Calculated properties

Formula	Space group	Case	Theory	Result
In₃Rh₇ (1 0 0)	C2/m	13.7 Å film	r2SCAN meta-GGA	surface energy σ 1.59 J m-2
InPtSr	-	film, in (001) orientation,, about 14 Å thick (on the ordered crystal's own axes), with Cu for the outermost Pt	DFT (PBEsol)	WF 3.44 eV
Ba2Pt3	Cmce	-	DFT (PBEsol)	Debye temperature (elastic) 174.9 K
FeO₅Ti₂ (0 0 1)	Cmcm	10.0 Å film	r2SCAN meta-GGA	maximum site-projected spin moment 3.467 μ_B